DFT results

P hopping along Si²⁺-O-Sn(for Si³⁺) at a Si(110)/SiO2 interface, model A (across 30: Si-O-Si 151°) at +5.0% strain by r2SCAN (VASP, on a learned potential's structure, spin orbit: False) => formation energy referenced to the atom in crystalline Si 3.34 eV, reaction energy of the hop -1.11 eV